Compound & Symmetry & Theory & Remark & ΔH$_{mix}$ relative to LiSr$_4$B$_3$N$_6$ (Im$\bar{3}$m) and LiBa$_4$B$_3$N$_6$ (Im$\bar{3}$m) [meV per atom] \\
\hline
B$_3$Ba$_3$LiN$_6$Sr & No. 166 & hybrid DFT (HSE06) & doubtful: the cell and its end members may not have kept one structure & 0.548 \\